{"formula": "Ti3MoW2Ge2Si", "sg": "Amm2", "xc": "TPSS", "density of states within about 0.4 eV of the Fermi energy [states/eV per atom]": 0.742, "mixing energy relative to Ti3Mo3Ge2Si and Ti3W3Ge2Si in the P-62m structure [meV atom⁻¹]": -0.960}
{"formula": "Zr6RuAlC4", "sg": "P-6m2", "xc": "DFT-HSE06", "density of states within about 0.4 eV of the Fermi energy [states/eV per atom]": 0.288}
{"formula": "Sc-Zn compound ScZn2", "sg": "Fd-3m, #227", "xc": "DFT-HSE06", "density of states within about 0.4 eV of the Fermi energy [states/eV per atom]": 0.586}
{"formula": "Co2PdNi3As3 (cobalt palladium nickel arsenide)", "sg": "Amm2, #38", "xc": "AM05", "density of states within about 0.4 eV of the Fermi energy [states/eV per atom]": 0.476}
{"formula": "Hf-Zr-Ni compound HfZr2Ni3", "sg": "P4/mmm, #123", "xc": "DFT-PBEsol", "density of states within about 0.4 eV of the Fermi energy [states/eV per atom]": 1.068, "maximum zone-centre vibrational frequency of the computational cell [1/cm]": 201.2}
{"formula": "La6Sb3Se2S", "sg": "C2/m, #12", "case": "uniaxial strain ∥ [010]: +3%", "xc": "r2SCAN+SOC", "density of states within about 0.4 eV of the Fermi energy [states/eV per atom]": 0.473, "E_strain [meV atom⁻¹]": 11.78, "uniaxial stress σ (positive in tension) [GPa]": 3.738}
{"formula": "Zr-Nb-Ga compound ZrNbGa", "sg": "I4/mmm, #139", "xc": "r2SCAN+SOC", "density of states within about 0.4 eV of the Fermi energy [states/eV per atom]": 0.746}
{"formula": "ordered AgGe2Sb2.5As0.5", "sg": "Cm, #8", "xc": "DFT-PBEsol", "density of states within about 0.4 eV of the Fermi energy [states/eV per atom]": 0.213, "G_VRH [GPa]": 19.28, "E_Hill [GPa]": 51.67, "Poisson's ratio from the Hill-averaged bulk and shear moduli": 0.340, "longitudinal acoustic velocity (polycrystalline average) [km/s]": 3.699, "transverse sound velocity vt of the polycrystalline aggregate [km/s]": 1.823}
{"formula": "ordered Hf1.5ZrTi0.5Sn", "sg": "Fmmm, #69", "xc": "HISS", "density of states within about 0.4 eV of the Fermi energy [states/eV per atom]": 0.717, "maximum zone-centre vibrational frequency of the computational cell [1/cm]": 200.5}
{"formula": "Fr2Li2ZnCuPo4", "sg": "C222", "xc": "BLYP", "density of states within about 0.4 eV of the Fermi energy [states/eV per atom]": 0.474}
{"formula": "Zn-Hg-Al compound ZnHgAl", "sg": "P4/nmm, #129", "xc": "DFT-PBEsol", "remark": "doubtful", "density of states within about 0.4 eV of the Fermi energy [states/eV per atom]": 0.304}
{"formula": "SnTe (tin telluride)", "sg": "P3m1, #156", "xc": "DFT (LDA)", "density of states within about 0.4 eV of the Fermi energy [states/eV per atom]": 0.143}
{"formula": "Ba-Na-Cd-In compound Ba6NaCd2In3", "sg": "Immm, #71", "case": "biaxial ε∥ = -1%, (010) plane", "xc": "DFT-r2SCAN", "density of states within about 0.4 eV of the Fermi energy [states/eV per atom]": 0.771, "E_strain [meV atom⁻¹]": 0.770, "average in-plane stress (tensile positive) [GPa]": -0.351}
{"formula": "Pd2PtTeS4Se", "sg": "P1, #1", "xc": "optB88-vdW", "density of states within about 0.4 eV of the Fermi energy [states/eV per atom]": 0.371, "mixing energy relative to Pt3TeS4Se and Pd3TeS4Se in the R3 structure [meV atom⁻¹]": 2.713}
{"formula": "Nb2Ru3", "sg": "I4/mmm", "xc": "DFT-HSE06", "density of states within about 0.4 eV of the Fermi energy [states/eV per atom]": 0.419, "maximum zone-centre vibrational frequency of the computational cell [1/cm]": 296.1}
{"formula": "ordered Ca5Mg0.5Cd0.5", "sg": "I4/mmm, #139", "xc": "DFT-HSE06", "density of states within about 0.4 eV of the Fermi energy [states/eV per atom]": 0.781, "maximum zone-centre vibrational frequency of the computational cell [1/cm]": 198.7, "mixing energy relative to Ca5Mg and Ca5Cd in the P4/mmm structure [meV atom⁻¹]": 1.640}